Task: estimate the DFT-r2SCAN result for the Sr-Y-Au compound SrY4Au5 (P4/mmm).
Answer: intensity reflection coefficient at 450 nm 29 %, intensity reflection coefficient at 550 nm 41 %, intensity reflection coefficient at 633 nm 54 % and intensity reflection coefficient at 650 nm 57 %

Task: estimate the DFT-r2SCAN result for La3Ni4Cu2 (C2/m).
Answer: intensity reflection coefficient at 450 nm 57 %, intensity reflection coefficient at 550 nm 57 %, intensity reflection coefficient at 633 nm 58 % and intensity reflection coefficient at 650 nm 59 %

Task: estimate the DFT-r2SCAN result for the tantalum iron phosphide TaFeP (Pnma).
Answer: intensity reflection coefficient at 450 nm 53 %, intensity reflection coefficient at 550 nm 54 %, intensity reflection coefficient at 633 nm 57 % and intensity reflection coefficient at 650 nm 57 %

Q: What does r2SCAN+rVV10 give for the yttrium antimonide YSb2 (Pnma)?
A: The intensity reflection coefficient at 450 nm is 59 %, the intensity reflection coefficient at 550 nm is 53 %, the intensity reflection coefficient at 633 nm is 49 % and the intensity reflection coefficient at 650 nm is 49 %.

Q: What does DFT-r2SCAN give for NiIr2 (I4/mmm)?
A: The intensity reflection coefficient at 450 nm is 72 %, the intensity reflection coefficient at 550 nm is 72 %, the intensity reflection coefficient at 633 nm is 76 % and the intensity reflection coefficient at 650 nm is 77 %.

Q: What does DFT-r2SCAN give for the yttrium iridium indium silicide Y2Ir4InSi3 (P-4m2)?
A: The intensity reflection coefficient at 450 nm is 50 %, the intensity reflection coefficient at 550 nm is 49 %, the intensity reflection coefficient at 633 nm is 53 % and the intensity reflection coefficient at 650 nm is 54 %.

Task: estimate the DFT-r2SCAN result for the Y-Ru-Rh-Ga compound Y2RuRhGa (Imm2).
Answer: intensity reflection coefficient at 450 nm 51 %, intensity reflection coefficient at 550 nm 45 %, intensity reflection coefficient at 633 nm 50 % and intensity reflection coefficient at 650 nm 51 %

Q: What does DFT-r2SCAN give for the Nd-Tl compound Nd2Tl (P63/mmc)?
A: The intensity reflection coefficient at 450 nm is 43 %, the intensity reflection coefficient at 550 nm is 50 %, the intensity reflection coefficient at 633 nm is 49 % and the intensity reflection coefficient at 650 nm is 49 %.

Task: estimate the DFT-r2SCAN result for Y5Pd2Bi (I4/mcm).
Answer: intensity reflection coefficient at 450 nm 34 %, intensity reflection coefficient at 550 nm 43 %, intensity reflection coefficient at 633 nm 53 % and intensity reflection coefficient at 650 nm 54 %

Task: estimate the DFT-r2SCAN result for the Pd-Au-In compound Pd2Au5In (Pbam).
Answer: intensity reflection coefficient at 450 nm 52 %, intensity reflection coefficient at 550 nm 56 %, intensity reflection coefficient at 633 nm 64 % and intensity reflection coefficient at 650 nm 66 %

Q: What does DFT-r2SCAN give for the Mo-Pd-Au compound MoPd5Au4 (P4/mmm)?
A: The intensity reflection coefficient at 450 nm is 57 %, the intensity reflection coefficient at 550 nm is 60 %, the intensity reflection coefficient at 633 nm is 65 % and the intensity reflection coefficient at 650 nm is 65 %.

Q: What does DFT-r2SCAN give for the Y-Rh-Bi compound YRh2Bi2 (Pmmn)?
A: The intensity reflection coefficient at 450 nm is 47 %, the intensity reflection coefficient at 550 nm is 51 %, the intensity reflection coefficient at 633 nm is 54 % and the intensity reflection coefficient at 650 nm is 55 %.

Q: What does DFT-r2SCAN give for the cobalt iridium sulfide Co8IrS8 (Fm-3m)?
A: The intensity reflection coefficient at 450 nm is 56 %, the intensity reflection coefficient at 550 nm is 58 %, the intensity reflection coefficient at 633 nm is 55 % and the intensity reflection coefficient at 650 nm is 54 %.

Task: estimate the DFT-r2SCAN result for the barium indium germanide Ba2In3Ge2 (C2/m).
Answer: intensity reflection coefficient at 450 nm 56 %, intensity reflection coefficient at 550 nm 61 %, intensity reflection coefficient at 633 nm 61 % and intensity reflection coefficient at 650 nm 61 %

Task: estimate the DFT-r2SCAN result for the titanium molybdenum nitride Ti4MoN4 (I4/m).
Answer: intensity reflection coefficient at 450 nm 59 %, intensity reflection coefficient at 550 nm 62 %, intensity reflection coefficient at 633 nm 62 % and intensity reflection coefficient at 650 nm 61 %

Q: What does DFT-r2SCAN give for the Yb-Au compound Yb5Au3 (I4/mcm)?
A: The intensity reflection coefficient at 450 nm is 62 %, the intensity reflection coefficient at 550 nm is 63 %, the intensity reflection coefficient at 633 nm is 62 % and the intensity reflection coefficient at 650 nm is 63 %.

Q: What does DFT-r2SCAN give for the Pd-Pt-Al compound Pd5Pt5Al2 (C2/m)?
A: The intensity reflection coefficient at 450 nm is 60 %, the intensity reflection coefficient at 550 nm is 64 %, the intensity reflection coefficient at 633 nm is 69 % and the intensity reflection coefficient at 650 nm is 69 %.

Q: What does DFT-r2SCAN give for the lithium indium oxide Li8InO6 (R-3)?
A: The intensity reflection coefficient at 450 nm is 4 %, the intensity reflection coefficient at 550 nm is 4 %, the intensity reflection coefficient at 633 nm is 2 % and the intensity reflection coefficient at 650 nm is 1 %.

Q: What does DFT-r2SCAN give for Rh2PtCu (R3m)?
A: The intensity reflection coefficient at 450 nm is 72 %, the intensity reflection coefficient at 550 nm is 74 %, the intensity reflection coefficient at 633 nm is 76 % and the intensity reflection coefficient at 650 nm is 77 %.

Q: What does DFT-r2SCAN give for the Y-Zn-Ga compound Y2Zn3Ga (Pmm2)?
A: The intensity reflection coefficient at 450 nm is 36 %, the intensity reflection coefficient at 550 nm is 46 %, the intensity reflection coefficient at 633 nm is 58 % and the intensity reflection coefficient at 650 nm is 60 %.

Task: estimate the r2SCAN+rVV10 result for Y6BiTe5 (C2/m).
Answer: intensity reflection coefficient at 450 nm 25 %, intensity reflection coefficient at 550 nm 16 %, intensity reflection coefficient at 633 nm 17 % and intensity reflection coefficient at 650 nm 20 %

Task: estimate the DFT-r2SCAN result for the Ca-Pd-Al compound Ca3Pd3Al8 (C2/m).
Answer: intensity reflection coefficient at 450 nm 53 %, intensity reflection coefficient at 550 nm 60 %, intensity reflection coefficient at 633 nm 61 % and intensity reflection coefficient at 650 nm 61 %

Task: estimate the DFT-r2SCAN result for the Ta-Mo compound TaMo3 (Imma).
Answer: intensity reflection coefficient at 450 nm 58 %, intensity reflection coefficient at 550 nm 58 %, intensity reflection coefficient at 633 nm 60 % and intensity reflection coefficient at 650 nm 61 %

Q: What does DFT-r2SCAN give for MgRh2Al10 (Cmcm)?
A: The intensity reflection coefficient at 450 nm is 66 %, the intensity reflection coefficient at 550 nm is 66 %, the intensity reflection coefficient at 633 nm is 64 % and the intensity reflection coefficient at 650 nm is 63 %.

Q: What does DFT-r2SCAN give for the Ti-Ir-Pt-Ga compound TiIrPtGa (I-4m2)?
A: The intensity reflection coefficient at 450 nm is 56 %, the intensity reflection coefficient at 550 nm is 53 %, the intensity reflection coefficient at 633 nm is 51 % and the intensity reflection coefficient at 650 nm is 50 %.

Q: What does DFT-r2SCAN give for the lanthanum americium nitride LaAm3N4 (Cmmm)?
A: The intensity reflection coefficient at 450 nm is 31 %, the intensity reflection coefficient at 550 nm is 29 %, the intensity reflection coefficient at 633 nm is 28 % and the intensity reflection coefficient at 650 nm is 28 %.

Task: estimate the r2SCAN+rVV10 result for the barium calcium lanthanum selenide BaCaLa2Se4 (P2/m).
Answer: intensity reflection coefficient at 450 nm 11 %, intensity reflection coefficient at 550 nm 9 %, intensity reflection coefficient at 633 nm 13 % and intensity reflection coefficient at 650 nm 13 %

Q: What does DFT-r2SCAN give for SrRhO2 (Cmcm)?
A: The intensity reflection coefficient at 450 nm is 15 %, the intensity reflection coefficient at 550 nm is 27 %, the intensity reflection coefficient at 633 nm is 33 % and the intensity reflection coefficient at 650 nm is 33 %.

Q: What does DFT-r2SCAN give for the yttrium hafnium iridium germanide Y2HfIr4Ge3 (P-4m2)?
A: The intensity reflection coefficient at 450 nm is 46 %, the intensity reflection coefficient at 550 nm is 42 %, the intensity reflection coefficient at 633 nm is 43 % and the intensity reflection coefficient at 650 nm is 44 %.

Q: What does DFT-r2SCAN give for the Ti-Os compound Ti5Os2 (R-3m)?
A: The intensity reflection coefficient at 450 nm is 57 %, the intensity reflection coefficient at 550 nm is 55 %, the intensity reflection coefficient at 633 nm is 51 % and the intensity reflection coefficient at 650 nm is 49 %.

Task: estimate the DFT-r2SCAN result for Hf2GaAl (P21/m).
Answer: intensity reflection coefficient at 450 nm 44 %, intensity reflection coefficient at 550 nm 47 %, intensity reflection coefficient at 633 nm 49 % and intensity reflection coefficient at 650 nm 49 %

Q: What does DFT-r2SCAN give for the Zr-Ru-In compound Zr3Ru2In (P4/mmm)?
A: The intensity reflection coefficient at 450 nm is 50 %, the intensity reflection coefficient at 550 nm is 56 %, the intensity reflection coefficient at 633 nm is 57 % and the intensity reflection coefficient at 650 nm is 58 %.